First-principles data

At the HSE06 hybrid DFT level, a Hf atom (bonded to 5 O at 1.99 to 2.15 Å; 4.9 Å from the defect's centre; 0.8 Å into the amorphous HfO2 from the interface) at interstitial O (charge 0; 0.3 Å into the amorphous HfO2 from the interface) in a stack of amorphous HfO2 on amorphous SiO2 (remark: one small model of the interface; a lower structure may be missing) shows an IAO partial charge on Hf in the ground state of 1.62 e.